compound & symmetry & system & method & remark & defect formation enthalpy ΔH$_f$ [eV] \\
\hline
Rh$_2$CuGe (rhodium copper germanide) & Fm$\bar{3}$m & neutral germanium vacancy, 32-atom cell, μ$_i$ = μ$_i$(pure element) & TPSS & doubtful: it includes the strain energy of another functional's geometry & 3.92 \\